First-principles data

According to r2SCAN with HSE06 band edges, nitrogen on the oxygen site in strontium titanate [P4mm] (1b (0.5, 0.5, 0.02)) (remark: further charges may be stable; By its imaginary polar vibration the perfect crystal would distort at 0 K, and these numbers are for the undistorted form) has a number of unpaired electrons in the +3 charge state of 2, a number of unpaired electrons in the +2 charge state of 1 and a number of unpaired electrons in the -1 charge state of 0.00. According to r2SCAN with HSE06 band edges, antisite sulfur on the cadmium sublattice in ordered Cd0.5Zn0.5S [Pna21] has a number of unpaired electrons in the +2 charge state of 0.00, a number of unpaired electrons in the +1 charge state of 1, a number of unpaired electrons in the 0 charge state of 0.00, a number of unpaired electrons in the -1 charge state of 1 and a number of unpaired electrons in the -2 charge state of 0.00. According to r2SCAN with HSE06 band edges, aluminum on the silicon site in burpalite (Na2CaZrSi2O7F2) (on the 4e position, fractional coordinates 0.35, 0.62, 0.83) (remark: further charges may be stable) has a number of unpaired electrons in the 0 charge state of 1 and a number of unpaired electrons in the -1 charge state of 0.00. At the r2SCAN+rVV10 with HSE06 band edges level, V on Mg's site in MgZnTe2 [I-42d] shows a number of unpaired electrons in the +1 charge state of 2, a number of unpaired electrons in the 0 charge state of 3 and a number of unpaired electrons in the -1 charge state of 4. According to r2SCAN+rVV10 with HSE06 band edges, interstitial oxygen in vanadium pentoxide [C2/m] (remark: further charges may be stable) has a number of unpaired electrons in the +4 charge state of 0.00, a number of unpaired electrons in the +2 charge state of 2, a number of unpaired electrons in the 0 charge state of 0.00 and a number of unpaired electrons in the -2 charge state of 0.00. At the r2SCAN with HSE06 band edges level, an yttrium monovacancy in Ca1 O4 Y2 [Cmcm] (remark: further charges may be stable) shows a number of unpaired electrons in the +3 charge state of 0.00, a number of unpaired electrons in the +2 charge state of 1, a number of unpaired electrons in the +1 charge state of 0.00, a number of unpaired electrons in the -2 charge state of 1 and a number of unpaired electrons in the -3 charge state of 0.00. At the r2SCAN with HSE06 band edges level, antisite tungsten on the zinc sublattice in O4 W1 Zn2 [C2/c] (remark: further charges may be stable) shows a number of unpaired electrons in the +3 charge state of 1, a number of unpaired electrons in the +2 charge state of 2, a number of unpaired electrons in the +1 charge state of 1, a number of unpaired electrons in the 0 charge state of 0.00 and a number of unpaired electrons in the -3 charge state of 1. According to r2SCAN with HSE06 band edges, interstitial nitrogen in Li8 N2 Te1 [I41md] has a number of unpaired electrons in the +2 charge state of 1, a number of unpaired electrons in the +1 charge state of 2, a number of unpaired electrons in the 0 charge state of 1, a number of unpaired electrons in the -1 charge state of 0.00, a number of unpaired electrons in the -2 charge state of 1 and a number of unpaired electrons in the -3 charge state of 0.00.